Calculated properties

MgAl2O4 spinel (space group Fd-3m, no. 227), Cd incorporated on the Mg sublattice / DD-RSH-CAM / E_ZPL (electron capture, initial charge +1): 7.74 eV / Franck-Condon shift dFC for capture of an electron by a center of charge +1: 1.35 eV / mean phonon energy Eph for capture of an electron by the +1 charge state: 80 meV / S (Huang–Rhys, lower bound) for e⁻ capture at q = +1: 16.8 / classical energy barrier to non-radiative electron capture by the defect in charge state +1: 7.56 eV / PL peak position for radiative electron capture by the +1 charge state: 6.39 eV
homogeneous gas reaction in which PtH(CH3)(CO)2 and BH3 swap ligands to yield PtH2(CO)2 and BH2CH3 / PBE0-D3(BJ)//ωB97X-D3(BJ) (remark: not checked against measurements) / ΔH‡ (298 K, singlet path, vs. separated reactants): -10.1 kJ mol⁻¹
Ge4SeS3 (space group P-1), Ni on Ge's site, an ordered alloy, on the 2i site with 3 S neighbours at a mean 2.44 Å, with the pure elements as reservoirs / rev-vdW-DF2 with HSE06 band edges (remark: not checked against measurements) / ΔHf (EF = E_VBM + Eg/2): 0.77 eV / defect charge state q (EF at midgap): -1 e
V_Ga near the SiO2/Al0.25Ga0.75N interface on the polar faces of Al0.25Ga0.75N, d = 3.9 Å from interface 2 into Al0.25Ga0.75N, (000-1) N-face of Al0.25Ga0.75N abutting SiO2, NN: 4 N / HSE06 (remark: one site in one model; not converged with the cell's size; an unsure charge correction; this method missed its lab check; includes rebonding) / vertical CTL from q = -1 to q = -2 with respect to the Al0.25Ga0.75N VBM: 2.57 eV / lattice relaxation energy following the vertical -1 → -2 transition: 0.90 eV / vertical CTL from q = -2 to q = -1 with respect to the Al0.25Ga0.75N VBM: 0.97 eV / lattice relaxation energy following the vertical -2 → -1 transition: 0.70 eV / ΔQ (-1/-2): 6.7 amu^½ Å
pristine Mo(110) slab, band of the C-H stretch of CH3 bonded to Mo and Si (the 3rd highest in wavenumber of 3 such; one mode per cell) at the reacting site before the step F* + SiMe3* → SiMe3F (earlier: SiMe3F dissociates at its bond to F), simulation cell of 1.1 nm² / rev-vdW-DF2 (remark: such values missed their lab check in r2SCAN+rVV10) / harmonic vibrational frequency: 2526 1/cm
normal-density amorphous SiO2 generated by bond switching, one HF molecule, most stable site in a single supercell, center 2.7 Å from the nearest unperturbed host atom, shortest guest–host distance d(H–O) = 1.76 Å / PBE0-D3(BJ) on r2SCAN+rVV10 geometries (remark: not checked against measurements; the glass is a bond-switching model) / E(host + dissolved gas) − E(host) − E(free gas): -0.42 eV
N vacancy near the interface of pseudomorphic Al0.5Ga0.5N on GaN(0001), 6.0 Å into Al0.5Ga0.5N from interface 1, the Ga-polarity (0001) surface of GaN adjoining Al0.5Ga0.5N, 2 Al + 2 Ga first neighbours / HSE06 (remark: one site in one model) / net spin moment of the cell at charge +2: 1 μB / shortest Ga-Ga distance across the vacancy in charge state +2: 3.49 Å / largest local magnetic moment by Hirshfeld analysis, on Ga, charge state +2: 0.17 μB
an O vacancy with added NH near the interface of amorphous Al2O3 on β-Ga2O3(-201), 1.1 Å into the β-Ga2O3 from interface 1 / HSE06 (remark: one site in one model; not checked against measurements) / EB vs. free NH radical, positive if bound, constant charge 0: 5.12 eV / binding energy (positive if bound) relative to a free NH radical (Fermi level at mid-gap of β-Ga2O3): 4.55 eV / binding energy (positive if bound) relative to a free NH radical (Fermi level at the CBM of β-Ga2O3): 5.12 eV
the gas-phase dissociation Sc(tBu)Cl2 → Sc(tBu)Cl + Cl / ωB97M-V//ωB97X-D3(BJ) (remark: not checked against measurements) / BDE(0 K): 5.37 eV
anatase-phase TiO2 with 1 Ti replaced by Sc and 1 O replaced by Cl in a cell of 16 formula units, lowest-energy configuration located, no residual stress, space group Pm, ideal anatase a ≤ b, single domain, 0 K, constant-strain (clamped) conditions / r2SCAN+rVV10 with PBEsol's Born charges and ε∞ (remark: this method missed its lab check; the cell is polar, so this may be a frozen ferroelectric's response) / b-axis relative permittivity between −1 and +1 MV/cm: 67.6 / field-induced polarization along b at 1 MV/cm: 5.89 μC cm⁻² / stored energy density U under an electric field of 1 MV/cm along b: 2.90 J/cm³
m-ZrO2, La incorporated on the Zr sublattice complexed with Ti incorporated on the Zr sublattice, spin-1/2 center with charge 0 and roughly C1 symmetry / PBEsol on HSE06 geometries (remark: a lower, rearranged state exists) / total net spin on lanthanum atoms: 0.01 electrons / total net spin on oxygen atoms: 1.01 electrons / total net spin on titanium atoms: -0.01 electrons / total net spin on zirconium atoms: -0.02 electrons
ferroelectric orthorhombic (Pca2_1) Hf0.5Zr0.5O2(001) sandwiched between short-circuited Si-terminated CoSi2(001) electrodes, 8 cation planes thick, ordered alloy, fluorite-type CoSi2 strained to fit the film, abrupt single-domain model, polarization counted from cubic fluorite, with 1/2 O removed and 1/2 F added for each outermost cation at its top interface, polarized away from the top interface / TASK on r2SCAN+rVV10 geometries (remark: not checked against measurements; the electrode is strained by up to 5.1%) / change in electron barrier height at the top interface relative to the stoichiometric interface: -0.37 eV